First-principles data

At the DFT-HSE06 level, the Cu3Ga3Rh (0001) surface in #176 (6.2 Å thick layer) shows a computed band gap E_g of 0.00 eV.